Calculated properties

Calculations on a Sb-on-Al substitution in wurtzite aluminium nitride (No. 186) (neutral charge state) with r²SCAN yield a smallest eigenvalue of the on-site force-constant matrix of Sb of 18.3 eV/Å², an on-site force constant of Sb along the intermediate principal axis of 19.2 eV/Å² and a Sb self-force constant along the stiffest principal axis of 19.2 eV/Å².